DFT results

Compound, Symmetry, Functional, Convex hull distance ΔE_hull [meV per atom], Density [g/cm^3]
CsCu2TcCl8, C2/m, r2SCAN+U+rVV10, 93, 3.45